gallium zinc oxide (amorphous, 5 Ga per 1 Zn), Ga atom (with a share of the trapped electrons; neighbours O at 1.83, 1.88 and 1.93 Å; nearest metal Ga at 2.45 Å; 1.48 Å from the defect) at an O vacancy with one H 2.1 Å away (charge -1; as H on metal; the missing O was bonded to 3 Ga; the metals nearest to the vacant site are Ga at 1.5 Å, Ga at 1.6 Å, Ga at 2.1 Å, Ga at 3.2 Å and Zn at 3.3 Å) by LAK on r2SCAN geometries (remark: such values missed their lab check; a learned potential made the glass; metals trap two of the electrons) => NQCC C_Q for Ga-71 20.4 MHz, quadrupole asymmetry parameter η 0.57
amorphous Ga2O3 (a-Ga2O3), Ga atom (bonded to 6 O at 1.90 to 2.18 Å), defect-free, quenched sample 8 by HSE06 on r2SCAN geometries (remark: such values missed their lab check; a learned potential made the glass) => NQCC C_Q for Ga-71 18.1 MHz